Relaxed structures from a DFT study of interstitial H near the interface of amorphous HfO2 on amorphous Al2O3

They can include metastable forms and reference structures, such as a clean host or a free molecule. Learned potentials proposed many of the starting structures, and made any amorphous part.

A periodic cell (Al52HHf40O158, net moment 1 μB), relaxed in r2SCAN:
251
Lattice="11 0 0 0 11 0 0 0 23.3476" pbc="T T T"
Al 7.786 5.731 0.011
Al 3.315 7.173 0.027
O 0.759 4.525 0.149
Hf 0.052 6.562 0.261
Hf 4.699 2.29 0.438
Hf 1.196 9.513 0.351
O 2.416 0.176 0.534
O 9.673 3.084 0.508
O 3.76 5.462 0.532
O 7.136 7.267 0.629
Hf 8.173 1.843 0.814
Hf 4.519 9.998 0.993
Hf 8.073 8.955 1.107
O 1.751 7.617 1.169
O 10.058 8.234 1.167
O 4.431 7.832 1.339
O 8.607 10.984 1.474
O 7.474 4.973 1.61
O 0.989 1.945 1.677
O 6.318 9.834 1.818
O 5.058 3.752 1.947
Hf 5.352 5.815 1.865
O 4.397 1.139 2.003
O 10.176 5.633 2.018
Hf 0.063 3.77 2.158
O 0.864 9.883 2.354
O 7.037 1.753 2.588
O 3.419 9.93 2.662
Hf 2.332 0.722 2.76
O 1.638 4.419 3.041
Hf 2.89 7.988 3.085
Hf 10.648 8.366 3.174
O 8.44 9.036 3.189
O 3.894 6.268 3.32
Hf 8.435 5.251 3.358
Hf 7.371 10.903 3.4
O 9.543 3.464 3.549
O 6.596 6.45 3.517
Hf 5.281 2.616 3.649
O 1.159 7.202 3.706
O 3.467 1.825 4.128
O 9.422 6.956 4.198
O 7.085 3.948 4.359
O 8.975 0.56 4.478
O 1.246 0.844 4.453
O 4.511 4.217 4.593
Hf 2.604 5.126 4.613
O 6.356 9.726 4.742
Hf 7.468 7.922 4.759
O 3.211 8.494 4.977
O 10.748 9.155 5.014
O 6.45 1.516 5.093
Hf 8.386 2.492 5.092
Hf 10.756 0.11 5.511
O 1.878 3.486 5.556
Hf 5.727 5.529 5.634
O 7.758 6.023 5.765
O 5.756 7.554 5.874
O 4.177 0.228 6.039
O 1.317 6.023 6.049
Hf 4.639 9.248 6.042
Hf 2.63 1.605 6.1
O 10.036 5.043 6.123
Hf 10.534 7.149 6.104
O 10.261 2.055 6.241
O 8.566 8.56 6.285
O 3.808 5.828 6.448
O 1.405 0.007 6.839
O 4.351 2.801 6.944
O 8.065 3.165 6.937
Hf 0.61 4.086 7.019
Hf 5.649 1.203 7.149
O 0.929 8.185 7.326
O 7.715 0.792 7.365
O 9.891 10.571 7.447
O 6.272 5.017 7.536
Hf 8.42 5.081 7.507
Hf 7.928 9.8 7.639
Hf 2.563 6.908 7.656
O 5.874 10.098 7.69
O 1.634 2.43 7.813
O 9.675 6.841 7.912
O 3.706 8.665 7.878
Hf 9.358 1.728 8.148
O 10.053 3.763 8.441
O 1.469 5.312 8.411
Hf 0.635 9.908 8.36
O 3.836 0.777 8.587
Hf 4.856 4.002 8.567
O 5.985 2.337 8.878
O 4.042 5.879 9.201
O 8.22 8.833 9.325
O 0.021 0.882 9.353
Hf 4.285 9.967 9.416
Hf 2.181 1.642 9.591
O 8.382 5.45 9.579
O 3.204 3.487 9.704
O 2.102 10.339 9.726
Hf 9.414 7.249 9.894
O 10.943 8.674 9.933
O 8.754 2.218 10.032
O 2.234 7.298 9.966
O 5.752 8.49 10.086
Hf 2.152 5.167 10.292
O 5.945 10.984 10.309
O 0.813 3.652 10.507
Hf 9.603 3.995 10.529
O 5.657 3.984 10.736
Hf 4.394 7.171 10.739
Hf 5.646 1.913 10.853
O 10.659 5.98 10.991
Hf 7.319 9.695 10.983
O 3.769 1.405 11.191
O 3.589 9.01 11.221
Hf 10.131 0.767 11.26
Hf 1.508 8.915 11.341
O 1.305 1.35 11.57
O 8.337 7.767 11.731
O 8.188 0.308 11.893
Al 6.505 4.773 12.026
O 3.247 5.91 11.979
O 5.941 6.473 11.968
O 10.185 2.672 12.112
O 8.256 4.509 12.059
O 10.941 10.087 12.132
Al 0.933 3.039 12.191
Al 2.79 1.124 12.678
O 6.453 2.138 12.709
Al 0.083 6.157 12.7
O 1.261 7.446 12.819
H 9.041 6.664 12.852
Al 6.965 7.561 12.86
O 6.588 9.283 12.932
O 0.908 4.672 12.997
O 2.12 10.428 13.225
Al 8.118 1.359 13.375
O 2.308 2.769 13.358
O 4.285 0.589 13.626
O 9.504 6.149 13.566
Al 2.851 6.588 13.611
O 9.81 0.728 13.729
O 6.599 4.643 13.834
Al 8.391 4.518 13.945
Al 0.327 10.679 13.88
O 3.589 8.203 14.001
Al 5.598 1.58 14.177
O 8.639 2.819 14.32
Al 3.58 10.01 14.264
O 4.411 5.903 14.507
O 7 0.551 14.583
Al 1.6 4.039 14.635
O 6.762 7.353 14.65
Al 6.795 9.804 14.651
O 0.859 1.194 14.915
Al 10.24 2.12 14.918
O 1.982 5.82 15.04
Al 5.416 4.628 15.122
Al 4.884 7.574 15.08
O 10.819 9.638 15.219
O 10.864 3.843 15.258
O 5.211 2.835 15.374
O 5.189 9.498 15.356
O 8.204 9.222 15.563
O 8.418 5.239 15.736
O 3.074 10.807 15.775
Al 8.19 7.372 15.884
Al 2.199 1.338 16.039
O 2.426 3.189 15.984
O 9.952 7.107 16.203
O 9.66 1.233 16.34
Al 9.332 10.434 16.329
Al 10.248 5.196 16.382
Al 0.052 8.462 16.51
O 4.303 7.37 16.724
Al 2.263 6.251 16.79
O 5.87 4.915 16.865
Al 4.344 10.32 17.015
Al 5.506 2.415 17.143
O 1.623 7.921 17.143
O 5.289 0.749 17.311
O 7.247 2.858 17.336
Al 7.662 4.66 17.294
O 0.71 5.515 17.325
O 7.338 7.225 17.46
Al 8.506 1.66 17.561
O 10.334 9.702 17.632
O 8.01 10.979 17.594
O 2.49 1.554 17.748
Al 2.548 3.391 17.778
O 9.566 4.37 17.872
O 3.196 5.183 17.877
Al 5.605 7.663 17.854
O 5.517 9.375 18.081
O 2.95 10.079 18.203
O 4.42 3.185 18.404
Al 4.915 4.998 18.441
Al 2.118 8.658 18.683
Al 6.896 10.263 18.715
O 1.162 3.56 18.929
Al 0.156 5.072 19.013
O 7.627 5.148 19.032
O 9.127 2.067 19.129
O 5.326 6.592 19.186
Al 10.694 10.387 19.235
Al 2.687 0.518 19.255
Al 8.022 6.983 19.257
O 9.75 6.864 19.477
O 7.685 8.87 19.51
O 0.857 0.646 19.554
Al 8.817 3.855 19.569
O 0.677 8.992 19.67
O 1.136 6.268 19.947
O 3.07 7.935 19.945
O 6.717 0.451 20.09
Al 1 2.327 20.19
O 2.755 2.018 20.275
O 5.373 4.449 20.271
Al 3.991 3.228 20.388
O 9.454 10.797 20.394
Al 8.275 1.302 20.538
O 10.268 4.248 20.523
Al 0.011 7.557 20.455
O 3.783 10.665 20.543
Al 2.702 6.326 20.784
O 7.849 3.07 20.862
Al 5.735 6.104 20.994
O 7.282 6.986 20.987
O 2.996 4.549 21.121
Al 3.988 8.908 21.146
Al 7.267 8.722 21.22
Al 5.295 0.323 21.255
O 5.079 2.255 21.417
O 5.679 9.388 21.517
Al 6.395 3.507 21.653
O 4.335 6.983 21.722
O 0.482 2.434 21.903
Al 9.543 10.641 22.143
O 0.059 8.086 22.166
O 8.478 1.026 22.311
Al 10.376 3.89 22.348
O 6.403 5.116 22.423
O 1.946 6.365 22.426
O 8.395 9.319 22.448
O 9.446 5.547 22.724
O 3.129 8.982 22.785
Al 2.512 4.579 22.901
O 0.084 10.966 22.885
O 5.178 0.395 23.035
O 2.833 2.812 23.226
Al 1.35 1.569 23.282
O 6.628 2.736 23.299

A periodic cell (Al52HHf40O158, charge -1), relaxed in r2SCAN:
251
Lattice="11 0 0 0 11 0 0 0 23.3476" pbc="T T T"
Al 3.325 7.178 0.011
O 0.772 4.535 0.144
Hf 0.065 6.573 0.25
Hf 1.208 9.52 0.345
Hf 4.715 2.324 0.445
O 2.431 0.188 0.513
O 9.684 3.098 0.507
O 3.772 5.47 0.521
O 7.143 7.28 0.624
Hf 8.184 1.859 0.817
Hf 4.535 10.009 0.958
Hf 8.085 8.966 1.107
O 1.766 7.619 1.152
O 10.072 8.249 1.16
O 4.444 7.842 1.316
O 8.612 10.999 1.469
O 7.493 4.989 1.591
O 1.005 1.965 1.659
O 6.324 9.847 1.807
Hf 5.369 5.839 1.86
O 4.41 1.173 1.998
O 5.075 3.781 1.955
O 10.207 5.667 2.015
Hf 0.084 3.789 2.156
O 0.898 9.866 2.348
O 7.051 1.776 2.6
O 3.445 9.955 2.621
Hf 2.353 0.742 2.742
O 1.654 4.429 3.042
Hf 2.918 8.018 3.059
Hf 10.68 8.322 3.167
O 8.438 9.049 3.182
Hf 8.437 5.279 3.343
O 3.919 6.297 3.319
Hf 7.368 10.912 3.396
O 9.548 3.498 3.53
O 6.612 6.487 3.487
Hf 5.289 2.649 3.67
O 1.215 7.181 3.687
O 3.49 1.826 4.132
O 9.424 6.966 4.192
O 7.087 3.986 4.337
O 1.225 0.92 4.383
O 8.958 0.585 4.47
O 4.504 4.245 4.613
Hf 2.591 5.197 4.617
Hf 7.46 7.941 4.751
O 6.37 9.761 4.762
O 3.226 8.575 4.927
O 10.765 9.179 4.963
O 6.445 1.558 5.124
Hf 8.371 2.529 5.063
Hf 10.767 0.135 5.445
O 1.904 3.529 5.548
Hf 5.702 5.564 5.664
O 7.732 6.06 5.772
O 5.744 7.593 5.866
O 1.286 6.055 6.046
O 4.173 0.263 6.091
Hf 2.636 1.65 6.094
Hf 4.619 9.278 6.067
O 10.277 2.119 6.16
O 10.016 5.1 6.151
Hf 10.47 7.195 6.152
O 8.598 8.578 6.25
O 3.786 5.892 6.453
O 1.428 0.041 6.734
O 8.069 3.185 6.915
O 4.338 2.822 6.997
Hf 0.601 4.094 6.982
Hf 5.624 1.227 7.227
O 0.901 8.223 7.287
O 9.905 10.659 7.379
O 7.705 0.819 7.469
O 6.25 5.043 7.547
Hf 8.405 5.119 7.532
Hf 7.925 9.835 7.596
Hf 2.486 6.923 7.683
O 5.873 10.101 7.71
O 1.601 2.41 7.81
O 9.599 6.912 7.941
O 3.639 8.693 7.856
Hf 9.41 1.776 8.066
Hf 0.694 9.99 8.315
O 10.048 3.773 8.414
O 1.515 5.229 8.365
Hf 4.838 4.052 8.631
O 3.866 0.791 8.696
O 5.98 2.372 8.935
O 0.009 0.85 9.348
O 4.023 5.956 9.276
O 8.359 9.315 9.396
Hf 4.219 9.907 9.459
O 8.365 5.437 9.573
Hf 2.146 1.721 9.661
O 3.183 3.535 9.676
O 10.881 8.847 9.767
O 2.101 10.343 9.762
O 1.917 7.239 9.872
O 8.817 2.099 9.961
Hf 9.535 7.305 10.003
O 5.741 8.457 10.035
Hf 2.042 5.21 10.316
O 0.853 3.54 10.495
Hf 9.537 3.973 10.495
O 5.775 10.935 10.5
O 5.584 4.011 10.782
Hf 5.532 1.901 10.867
O 10.683 5.755 10.851
Hf 4.555 7.066 10.882
Hf 7.207 9.596 11.057
O 3.511 8.804 11.168
Hf 10.184 0.777 11.268
O 3.649 1.537 11.265
Hf 1.344 8.76 11.302
O 8.191 7.776 11.383
O 1.234 1.354 11.658
H 10.454 7.804 11.721
O 8.239 0.251 11.788
O 8.231 4.389 12.037
O 3.215 5.889 11.968
O 10.122 2.643 12.092
Al 6.503 4.707 12.072
O 6.106 6.447 12.078
O 10.959 10.085 12.133
Al 0.838 3.108 12.23
Al 10.791 6.33 12.633
O 6.461 2.094 12.671
Al 2.717 1.162 12.751
O 1.273 7.365 12.895
O 0.642 4.75 13.036
Al 7.478 7.295 12.967
O 6.872 9.068 13.021
Al 8.143 1.336 13.309
O 2.124 10.452 13.293
O 2.22 2.871 13.371
O 9.08 6.309 13.492
O 4.28 0.607 13.61
Al 2.796 6.588 13.611
O 9.825 0.712 13.713
Al 8.398 4.537 13.947
O 6.598 4.551 13.869
Al 0.346 10.659 13.882
O 3.624 8.185 13.983
Al 5.634 1.54 14.165
O 8.647 2.803 14.299
Al 3.598 10.003 14.268
O 7.031 0.486 14.518
O 4.398 5.839 14.476
Al 1.528 4.087 14.644
O 6.772 7.263 14.748
Al 6.853 9.723 14.667
O 0.866 1.188 14.922
Al 10.229 2.102 14.922
Al 4.934 7.507 15.016
Al 5.4 4.581 15.133
O 1.986 5.811 15.065
O 10.828 9.628 15.227
O 10.846 3.808 15.328
O 5.212 9.501 15.332
O 5.231 2.761 15.409
O 8.233 9.173 15.628
O 8.443 5.198 15.786
O 3.135 10.85 15.783
Al 8.218 7.296 15.886
Al 2.21 1.356 16.038
O 2.413 3.204 15.981
O 9.99 7.07 16.205
O 9.673 1.21 16.345
Al 10.266 5.18 16.415
Al 9.344 10.408 16.352
Al 0.067 8.44 16.505
O 4.316 7.32 16.674
Al 2.307 6.251 16.791
O 5.868 4.881 16.876
Al 4.372 10.307 17.009
O 1.642 7.916 17.144
Al 5.534 2.374 17.181
Al 7.656 4.663 17.322
O 0.748 5.502 17.339
O 5.363 0.698 17.437
O 7.271 2.848 17.372
O 7.367 7.175 17.481
Al 8.539 1.653 17.576
O 10.359 9.681 17.643
O 8.033 10.978 17.611
O 2.52 1.561 17.747
Al 2.553 3.398 17.769
Al 5.62 7.615 17.805
O 9.611 4.385 17.932
O 3.212 5.174 17.902
O 5.513 9.32 18.048
O 2.964 10.079 18.192
O 4.434 3.165 18.418
Al 4.926 4.978 18.451
Al 2.13 8.661 18.677
Al 6.84 10.297 18.676
O 1.184 3.544 18.943
Al 0.18 5.049 19.014
O 9.162 2.064 19.144
O 7.637 5.142 19.062
Al 2.707 0.516 19.244
O 5.333 6.583 19.171
Al 10.707 10.378 19.239
Al 8.018 7.006 19.261
O 0.873 0.64 19.542
O 9.736 6.918 19.502
O 7.646 8.901 19.495
Al 8.838 3.858 19.584
O 0.705 8.998 19.683
O 1.133 6.269 19.947
O 3.084 7.931 19.933
O 6.724 0.454 20.101
Al 1.015 2.309 20.194
O 2.767 2 20.292
O 5.376 4.45 20.272
Al 3.995 3.222 20.386
O 9.472 10.793 20.402
Al 8.288 1.295 20.538
O 10.285 4.258 20.541
Al 0.02 7.568 20.458
O 3.808 10.661 20.527
Al 2.709 6.325 20.766
O 7.859 3.063 20.86
Al 5.746 6.112 20.979
O 7.28 7.012 20.989
O 3 4.549 21.111
Al 4.002 8.906 21.135
Al 7.266 8.753 21.208
Al 5.304 0.337 21.259
O 5.09 2.264 21.416
Al 6.406 3.514 21.644
O 5.679 9.4 21.557
O 4.346 6.987 21.71
O 0.493 2.434 21.902
O 0.076 8.103 22.168
Al 9.553 10.646 22.151
O 8.492 1.036 22.314
Al 10.391 3.896 22.351
O 6.419 5.126 22.407
O 1.958 6.37 22.411
O 8.4 9.329 22.445
O 9.458 5.562 22.722
O 3.134 8.987 22.768
Al 2.523 4.589 22.891
O 0.092 10.974 22.891
O 5.195 0.428 23.036
O 2.847 2.826 23.22
Al 1.367 1.579 23.273
O 6.644 2.755 23.297
Al 7.795 5.752 23.341

A periodic cell (Al52HHf40O158, charge -1), relaxed in r2SCAN:
251
Lattice="11 0 0 0 11 0 0 0 23.3476" pbc="T T T"
O 0.779 4.517 0.139
Hf 0.08 6.557 0.236
Hf 1.216 9.501 0.324
Hf 4.72 2.309 0.438
O 2.437 0.171 0.516
O 9.69 3.085 0.494
O 3.792 5.45 0.512
O 7.148 7.256 0.625
Hf 8.186 1.851 0.785
Hf 4.538 9.992 0.945
O 1.775 7.608 1.149
O 10.078 8.235 1.141
Hf 8.09 8.946 1.055
O 4.452 7.825 1.31
O 8.621 10.992 1.452
O 7.501 4.97 1.57
O 1.009 1.94 1.673
O 6.34 9.83 1.768
Hf 5.378 5.829 1.85
O 4.415 1.165 2.005
O 5.086 3.768 1.961
O 10.211 5.648 2.007
Hf 0.09 3.775 2.146
O 0.906 9.853 2.341
O 7.066 1.763 2.602
O 3.46 9.941 2.623
Hf 2.364 0.727 2.753
O 1.656 4.413 3.048
Hf 2.909 8.005 3.047
Hf 10.676 8.332 3.146
O 8.458 9.034 3.146
Hf 8.446 5.264 3.314
O 3.917 6.288 3.316
Hf 7.411 10.894 3.343
O 9.561 3.482 3.525
O 6.618 6.468 3.475
Hf 5.292 2.641 3.67
O 1.199 7.175 3.678
O 3.476 1.85 4.131
O 9.422 6.96 4.179
O 7.108 3.982 4.332
O 1.263 0.864 4.44
O 8.96 0.571 4.495
O 4.512 4.241 4.616
Hf 2.594 5.184 4.614
Hf 7.457 7.941 4.72
O 6.362 9.767 4.694
O 3.201 8.568 4.925
O 10.776 9.169 4.961
Hf 8.39 2.525 5.067
O 6.448 1.594 5.174
Hf 10.77 0.117 5.491
O 1.897 3.537 5.578
Hf 5.698 5.573 5.656
O 7.725 6.078 5.777
O 5.738 7.608 5.832
O 1.295 6.075 6.045
Hf 4.624 9.308 6.005
O 4.174 0.291 6.054
Hf 2.62 1.644 6.111
O 10.027 5.096 6.135
Hf 10.482 7.197 6.106
O 10.273 2.1 6.2
O 8.585 8.62 6.202
O 3.787 5.907 6.445
O 1.401 0.033 6.84
O 8.082 3.191 6.92
O 4.322 2.843 7.01
Hf 0.615 4.146 7.023
Hf 5.64 1.264 7.202
O 0.878 8.229 7.319
O 9.889 10.648 7.396
O 6.243 5.021 7.533
Hf 8.398 5.12 7.502
O 7.717 0.854 7.557
Hf 7.913 9.862 7.558
O 5.873 10.139 7.639
Hf 2.515 6.977 7.66
O 1.577 2.446 7.835
O 3.676 8.721 7.815
O 9.562 6.935 7.876
Hf 9.422 1.825 8.119
O 10.047 3.829 8.437
O 1.494 5.338 8.402
Hf 0.606 9.951 8.388
O 3.827 0.802 8.606
Hf 4.846 4.042 8.642
O 5.978 2.387 8.948
O 4.1 5.92 9.289
O 8.391 9.29 9.335
O 10.966 0.836 9.383
Hf 4.246 9.952 9.404
O 8.35 5.482 9.545
Hf 2.198 1.657 9.6
O 3.153 3.526 9.713
O 2.097 10.364 9.736
O 2.169 7.325 9.891
Hf 9.39 7.341 9.895
O 10.957 8.683 9.927
O 5.757 8.502 9.959
O 8.88 2.215 10.056
Hf 2.167 5.263 10.316
O 5.84 10.994 10.339
O 0.739 3.852 10.557
Hf 9.562 4.108 10.577
O 5.576 3.995 10.847
Hf 4.529 7.172 10.843
Hf 5.602 1.917 10.915
Hf 7.216 9.664 11.014
O 3.72 1.46 11.217
O 10.372 6.079 11.162
O 3.605 8.976 11.204
Hf 10.189 0.924 11.342
O 8.193 7.874 11.373
Hf 1.482 8.88 11.373
O 1.293 1.491 11.568
O 8.244 0.286 11.768
O 3.216 6.037 11.96
O 8.182 4.49 12.072
Al 6.452 4.79 12.122
O 6.063 6.52 12.054
O 10.977 10.151 12.062
O 10.225 2.795 12.208
Al 0.95 3.243 12.235
Al 2.744 1.173 12.712
O 6.459 2.006 12.742
O 1.007 7.484 12.85
Al 7.374 7.458 12.936
O 6.733 9.179 12.936
O 1.021 4.909 13.034
Al 10.585 6.277 12.955
O 2.113 10.408 13.187
Al 8.09 1.205 13.393
O 2.3 2.849 13.376
O 4.235 0.576 13.614
Al 2.532 6.545 13.557
O 9.84 0.693 13.658
H 9.913 4.953 13.724
O 8.923 7.015 13.722
O 6.578 4.528 13.896
Al 0.34 10.625 13.862
Al 8.389 4.373 13.963
O 3.451 8.114 13.981
Al 5.609 1.44 14.216
Al 3.548 9.959 14.256
O 8.599 2.669 14.35
O 4.319 5.704 14.456
O 6.986 0.361 14.572
Al 1.625 4.087 14.678
O 6.594 7.418 14.711
Al 6.758 9.564 14.694
O 0.896 1.156 14.856
Al 10.265 2.071 14.889
Al 4.772 7.383 14.959
Al 5.353 4.493 15.142
O 1.934 5.858 15.134
O 10.839 9.598 15.206
O 10.949 3.72 15.341
O 5.076 9.49 15.297
O 5.241 2.675 15.447
Al 8.34 7.228 15.573
O 8.222 9.139 15.608
O 8.468 5.157 15.707
O 3.071 10.822 15.769
Al 2.206 1.348 16.02
O 2.493 3.192 15.987
O 10.068 7.005 16.167
O 9.711 1.167 16.315
Al 9.308 10.37 16.348
Al 10.323 5.139 16.386
Al 0.075 8.41 16.495
O 4.246 7.228 16.652
Al 2.354 6.262 16.84
O 5.839 4.859 16.861
Al 4.343 10.257 16.964
Al 5.574 2.323 17.218
O 1.637 7.906 17.176
Al 7.647 4.793 17.29
O 7.425 7.016 17.347
O 7.291 2.871 17.375
O 0.79 5.455 17.358
O 5.377 0.628 17.487
Al 8.569 1.67 17.528
O 8.027 -0.001 17.58
O 10.346 9.647 17.626
O 2.508 1.541 17.736
Al 5.67 7.524 17.677
Al 2.557 3.38 17.783
O 9.611 4.406 17.91
O 5.529 9.234 17.905
O 3.217 5.144 17.972
O 2.98 10.057 18.19
O 4.452 3.12 18.428
Al 4.942 4.945 18.46
Al 6.765 10.317 18.572
Al 2.131 8.654 18.688
O 1.177 3.508 18.951
Al 0.181 5.018 19.007
O 9.186 2.045 19.114
O 7.631 5.135 19.07
O 5.382 6.576 19.116
Al 2.709 0.496 19.232
Al 8.014 7.008 19.194
Al 10.699 10.354 19.212
O 7.596 8.895 19.395
O 0.873 0.609 19.536
Al 8.82 3.837 19.541
O 9.724 6.946 19.491
O 0.707 8.992 19.688
O 3.081 7.901 19.932
O 1.112 6.239 19.968
O 6.711 0.422 20.073
Al 1.01 2.272 20.191
O 2.766 1.971 20.289
O 5.356 4.45 20.268
Al 3.988 3.202 20.379
Al 0.013 7.558 20.448
O 9.462 10.767 20.377
Al 8.278 1.269 20.489
O 10.259 4.233 20.528
O 3.809 10.635 20.519
O 7.828 3.024 20.804
Al 2.704 6.293 20.754
Al 5.778 6.118 20.937
O 7.296 7.035 20.958
O 2.989 4.519 21.115
Al 7.275 8.777 21.124
Al 4.015 8.878 21.121
Al 5.305 0.316 21.246
O 5.086 2.253 21.414
O 5.687 9.391 21.547
Al 6.403 3.505 21.616
O 4.364 6.967 21.692
O 0.5 2.417 21.902
Al 9.559 10.643 22.123
O 0.098 8.092 22.165
O 8.497 1.032 22.284
Al 10.397 3.882 22.329
O 6.453 5.121 22.364
O 1.974 6.353 22.413
O 8.401 9.323 22.405
O 9.475 5.554 22.714
O 3.147 8.97 22.761
Al 2.531 4.57 22.888
O 0.094 10.96 22.884
O 5.195 0.418 23.029
O 2.849 2.808 23.233
Al 1.371 1.562 23.277
O 6.644 2.755 23.284
Al 7.807 5.74 23.318
Al 3.347 7.159 23.342
